(0 1 0) monoclinic CdSeTeZn surface (Cc), ZnSe-terminated, with CdTe beneath by r2SCAN+rVV10 → calculated gap at face 1.30 eV
(0 1 0) orthorhombic C3H6MnN4O4 surface (Pca21), N-terminated, with N and N beneath by r2SCAN+rVV10 → calculated gap at face 2.65 eV
orthorhombic NiMoO4 (nickel molybdenum oxide) (Cmcm), (0 1 1) surface plane, terminated by 3 O, with O beneath by r2SCAN+U → calculated gap at face 2.87 eV
(2 1 0) monoclinic BiIO3Te surface (P21/c), terminated by TeO (out of BiTeO2), with half a plane of O, Te, half a plane of I, O, half a plane of O, half a plane of I, half a plane of O, BiO (out of BiTeO2) and Bi beneath by r2SCAN+rVV10 → calculated gap at face 2.71 eV
(1 1 0) fluorite O2Pu surface, O2Pu-terminated, with O2Pu beneath by r²SCAN → calculated gap at face 1.08 eV
CrBr2 (C2/m), (001) surface, ending in Br over Cr by r2SCAN+U+rVV10 → calculated gap at face 1.62 eV
In6IrO12 (R-3), (10-11) surface, ending in InO2 over In by r²SCAN → calculated gap at face 0.74 eV
monoclinic Ni2Mn3O8 (nickel manganese oxide) (C2/m), (3 1 -1) surface plane, O-terminated, with MnO2 beneath by r2SCAN+U → calculated gap at face 1.20 eV
(0001) rhombohedral BaCo2O8P2 surface (R-3), terminated by half a plane of Ba, with O beneath by r2SCAN+U → calculated gap at face 2.86 eV
orthorhombic Rb2CuBr3 (rubidium copper bromide) (Pnma), (0 1 3) surface plane, terminated by 2 Br, with RbBr beneath by r2SCAN+rVV10 → calculated gap at face 2.32 eV
(1 0 0) tetragonal Ge2O7Sr2Zn surface (P-421m), terminated by half a plane of ZnO, with O beneath by r²SCAN → calculated gap at face 3.17 eV
(0 2 1) triclinic C10H14CdN4O4 surface (P-1), N-terminated, with H beneath by r2SCAN+rVV10 → calculated gap at face 4.46 eV